First-principles data

* Mo(110) with half a monolayer of O adsorbed at three-fold hollows in a (2×1) pattern, C atom (bonded to O and 2 C, and to Mo of the surface) of intact adsorbed hexafluoroacetylacetone (enol), adsorbed at an areal density of 0.89/nm²: r2SCAN on r2SCAN+rVV10 geometries (remark: at best metastable, as a reacted form is lower) Bader charge of C (ground state) 0.28 e, Bader charge of C (with the core hole, counting its charge) -0.53 e, adsorbate's gain of Bader electrons with the core hole (which overstates the charge transfer) 0.62